Q: What does GFN1-xTB (tight binding) give for Ga2InN3 (Imm2, no. 44) ((100)-plane biaxial strain: +2%, cell clamped out of plane)?
A: The ΔE vs. the undeformed cell is 7.453 meV per atom and the mean in-plane stress (negative in compression) is 4.030 GPa.

Task: estimate the DFT-PBEsol result for In2Ag2SeS3 (C2, no. 5) ((001) in-plane biaxial strain of +0.5%).
Answer: ΔE vs. the undeformed cell 0.236 meV per atom and mean in-plane stress (negative in compression) 0.306 GPa

Q: What does DFT (LDA) give for Cd2GeSe4 (I-42m, no. 121) ((001) in-plane biaxial strain of +0.8%)?
A: The ΔE vs. the undeformed cell is 0.214 meV per atom and the mean in-plane stress (negative in compression) is 0.205 GPa.

Task: estimate the PET-OMat-S (machine-learned potential) result for In4AlPAs4 (R3m) (-1% uniaxial strain along [11-20]).
Answer: ΔE vs. the undeformed cell 0.659 meV per atom and uniaxial stress (+ tensile, − compressive) -0.766 GPa